We ran hybrid DFT (HSE06) on a neutral Pb-site vacancy (site 4 of 6) in trigonal Pb$_{6}$SSe$_{2}$Te$_{3}$ (P3m1) (36-atom simulation cell) and found that its calculated largest spacing between adjacent energy levels near the Fermi level is 0.830 eV and its calculated energy gap between occupied and unoccupied states is 0.000 eV.
When a two-dimensional crystal of tin(II) selenide is calculated with BLYP, the calculated largest spacing between adjacent energy levels near the Fermi level is 0.870 eV and the calculated energy gap between occupied and unoccupied states is 0.870 eV.
We ran SCAN+rVV10 on monoclinic Se$_{2}$Te (C2) and found that its calculated largest spacing between adjacent energy levels near the Fermi level is 0.756 eV and its calculated energy gap between occupied and unoccupied states is 0.756 eV.
We ran LC-ωPBE on substitutional Se on the S site in monoclinic Ag$_{2}$HgS$_{2}$SnTe$_{2}$ (C2) (1 of 8 replaced) and found that its calculated largest spacing between adjacent energy levels near the Fermi level is 5.031 eV and its calculated energy gap between occupied and unoccupied states is 5.031 eV.
We ran r²SCAN+D3(BJ) on neutral Na on the In site in tetragonal Cd$_{2}$InNaS$_{4}$ (I$\bar{4}$2m) (32-atom simulation cell) and found that its calculated largest spacing between adjacent energy levels near the Fermi level is 1.994 eV and its calculated energy gap between occupied and unoccupied states is 0.000 eV.
When substitutional Ga on the Zn site in monoclinic AsSbSnZn (Cc) (1 of 8 replaced) is calculated with hybrid DFT (HSE06), the calculated largest spacing between adjacent energy levels near the Fermi level is 0.244 eV and the calculated energy gap between occupied and unoccupied states is 0.000 eV.
We ran hybrid DFT (HSE06) on substitutional Ge on the N site (site 3 of 3) in monoclinic C$_{3}$N$_{6}$Y$_{2}$ (C2/m) (1 of 18 replaced) and found that its calculated largest spacing between adjacent energy levels near the Fermi level is 1.601 eV, its calculated energy gap between occupied and unoccupied states is 1.601 eV, its M$_{tot}$ per cell is 1 μB and its largest on-site spin moment is 0.088 μB.
When substitutional Cl on the S site in monoclinic LiSSeTl (C2) (1 of 10 replaced) is calculated with DFT (PBEsol), the calculated largest spacing between adjacent energy levels near the Fermi level is 0.915 eV.